First-principles data

P21/c monoclinic phase of Hf0.5Zr0.5O2 with Si dopants occupying 9.38% of cation sites, stress-free, Zr15Hf14Si3O64 SQS supercell, one configuration
functional: r2SCAN+rVV10
remark: the monoclinic phase is strongly distorted
mean static dielectric constant at fixed strain: 19.1
minimum principal value of the static relative permittivity tensor at fixed strain: 16.2
intermediate principal value of the clamped static dielectric tensor: 19.3
largest principal low-frequency dielectric constant, clamped (fixed strain): 21.8

La,Sc-codoped t-HfO2 (P42/nmc) with 3.12% La and 3.12% Sc on the cation sublattice and 1.56% of O sites vacant for charge compensation, stress-free, Hf30LaScO63 SQS supercell, one configuration
functional: HSE06
remark: the same calculation in r2SCAN+rVV10 missed its lab check; the tetragonal cell is distorted, and is tetragonal only on average
mean static dielectric constant at fixed strain: 30.3
minimum principal value of the static relative permittivity tensor at fixed strain: 23.6
intermediate principal value of the clamped static dielectric tensor: 31.1
largest principal low-frequency dielectric constant, clamped (fixed strain): 36.3

lanthanum-doped TiO2 anatase (2 La in place of titanium and 1 vacant oxygen site in 16 formula units), lowest-energy arrangement identified, zero stress, space group P1, ideal anatase setting with a ≤ b, monodomain, clamped (constant-strain) response at 0 K
functional: PBEsol
remark: the same calculation in r2SCAN+rVV10 missed its lab check; the anatase cell is partly reconstructed; functionals give different space groups; the cell is polar, so this may be a frozen ferroelectric's response
average static dielectric constant: 44.7
static κ along the a axis: 63.8
static permittivity εb: 43.1
εc(0): 27.2

Ruddlesden-Popper form of Sr2ZrO4, film orientation: (001), biaxial strain: 0%, SG: P42/ncm, axes: ideal RP cell, a ≤ b, T: 0 K, single domain, constant strain
functional: LDA
remark: not checked against measurements
average static dielectric constant: 21.5
static relative permittivity along the film normal: 14.6
static κ along the a axis: 25.0
static permittivity εb: 25.0
εc(0): 14.6

perovskite SrTiO3 supercell of 4 formula units with 1 Sr replaced by Bi and another 1 by Li, stress-free Pm cell, most stable ordering found, pseudocubic frame with a ≤ b ≤ c, single-domain state at 0 K, strain held fixed
functional: r2SCAN+rVV10 with PBEsol's Born charges and ε∞
remark: this method missed its lab check; the cell is polar, so this may be a frozen ferroelectric's response; omits the quantum motion that keeps real SrTiO3 non-polar
average static dielectric constant: 59.0
static κ along the a axis: 65.8
static permittivity εb: 79.2
εc(0): 32.0

monoclinic (P21/c) ZrO2 with Al on 3.12% and Ga on 3.12% of cation sites and compensating vacancies on 1.56% of O sites, stress-free, Zr30AlGaO63 SQS supercell, one configuration
functional: PBEsol
mean static dielectric constant at fixed strain: 20.1
minimum principal value of the static relative permittivity tensor at fixed strain: 16.9
intermediate principal value of the clamped static dielectric tensor: 20.9
largest principal low-frequency dielectric constant, clamped (fixed strain): 22.7

La-doped monoclinic HfO2 (P21/c) with La on 18.8% of cation sites and charge-compensating vacancies on 4.69% of O sites, stress-free, Hf26La6O61 SQS supercell, one configuration
functional: r2SCAN
mean static dielectric constant at fixed strain: 19.4
minimum principal value of the static relative permittivity tensor at fixed strain: 17.1
intermediate principal value of the clamped static dielectric tensor: 19.6
largest principal low-frequency dielectric constant, clamped (fixed strain): 21.4

Ruddlesden-Popper form of Sr5Ti4O13, (001) film at -2% biaxial strain, space group Ccce, the ideal Ruddlesden-Popper cell's axes a ≤ b, single domain at 0 K and fixed strain
functional: LDA
remark: the same calculation in r2SCAN+rVV10 missed its lab check
average static dielectric constant: 73.8
static relative permittivity along the film normal: 61.9
static κ along the a axis: 79.8
static permittivity εb: 79.8
εc(0): 61.9

Te-doped t-ZrO2 (P42/nmc, 6.25% Te on cation sites), stress-free, Zr30Te2O64 SQS supercell, one configuration
functional: r2SCAN
remark: the same calculation in r2SCAN+rVV10 missed its lab check
mean static dielectric constant at fixed strain: 63.7
minimum principal value of the static relative permittivity tensor at fixed strain: 19.7
intermediate principal value of the clamped static dielectric tensor: 79.1
largest principal low-frequency dielectric constant, clamped (fixed strain): 92.4

O-deficient monoclinic Hf0.5Zr0.5O2 (P21/c) with 3.12% of O sites vacant and uncompensated, stress-free, Hf16Zr16O62 SQS supercell, one configuration
functional: LDA
remark: not checked against measurements
mean static dielectric constant at fixed strain: 18.9
mean optical dielectric constant: 5.71
minimum principal value of the static relative permittivity tensor at fixed strain: 15.5
intermediate principal value of the clamped static dielectric tensor: 19.4
largest principal low-frequency dielectric constant, clamped (fixed strain): 21.9

P21/c ZrO2 with 9.38% of the cations replaced by Sc and 9.38% by V, stress-free, Zr26Sc3V3O64 SQS supercell, one configuration
functional: r2SCAN
mean static dielectric constant at fixed strain: 22.9
minimum principal value of the static relative permittivity tensor at fixed strain: 17.4
intermediate principal value of the clamped static dielectric tensor: 24.2
largest principal low-frequency dielectric constant, clamped (fixed strain): 27.2

rutile TiO2, (111) epilayer with 25% of the coherency strain for IrO2, C2/m structure, axes of the rutile prototype with a ≤ b, monodomain at 0 K, mechanically clamped
functional: LDA
remark: the same calculation in r2SCAN+rVV10 missed its lab check; undoped rutile TiO2 comes out much too soft
average static dielectric constant: 281
static relative permittivity along the film normal: 304
static κ along the a axis: 229
static permittivity εb: 229
εc(0): 387

rutile TiO2 supercell (16 formula units) containing 1 oxygen vacancy and 2 Sc substituting for Ti, stress-free P1 phase, most stable arrangement tested, ideal rutile frame with a ≤ b, single-domain state at fixed strain and 0 K
functional: PBEsol
remark: the same calculation in r2SCAN+rVV10 missed its lab check; the rutile cell can't hold a distortion that may lower it; a very soft mode makes the permittivity uncertain along one axis; the cell is polar, so this may be a frozen ferroelectric's response; undoped rutile TiO2 comes out much too soft
average static dielectric constant: 168
static κ along the a axis: 75.0
static permittivity εb: 75.8
εc(0): 354

Pca2₁ ZrO2 with 6.25% Sb on cation sites, compensated by vacancies on 1.56% of O sites, stress-free, Zr30Sb2O63 SQS supercell, one configuration
functional: HSE06
mean static dielectric constant at fixed strain: 25.7
long-axis (a) static dielectric constant, strain-clamped: 22.7
static relative permittivity εr along the b axis at constant strain: 27.2
ε33^S (static, polar axis c): 27.3

P21/c monoclinic phase of Hf0.25Zr0.75O2 with Ce dopants occupying 3.12% of cation sites, stress-free, Zr24Hf7CeO64 SQS supercell, one configuration
functional: r2SCAN+rVV10
mean static dielectric constant at fixed strain: 19.7
minimum principal value of the static relative permittivity tensor at fixed strain: 16.1
intermediate principal value of the clamped static dielectric tensor: 20.6
largest principal low-frequency dielectric constant, clamped (fixed strain): 22.3

tetragonal (P42/nmc) ZrO2 with Ge on 6.25% of the cation sites, the dopants occupying adjacent cation planes in turn, normal to the b axis of the polar phase, relaxed lattice, Zr30Ge2O64 simulation cell
functional: r2SCAN
remark: the same calculation in r2SCAN+rVV10 missed its lab check
mean static dielectric constant at fixed strain: 40.1
minimum principal value of the static relative permittivity tensor at fixed strain: 19.9
intermediate principal value of the clamped static dielectric tensor: 47.8
largest principal low-frequency dielectric constant, clamped (fixed strain): 52.6